formula; system; functional; remark; lowest-energy charge state throughout the gap of In2O3 (bixbyite) [e]
near-interface V_O, a-Al2O3 on bixbyite In2O3(001); 2.4 Å into the bixbyite In2O3 from interface 1, at a site bonded to 4 In; hybrid DFT (HSE06); "one site in one model; shallow levels aren't counted"; 2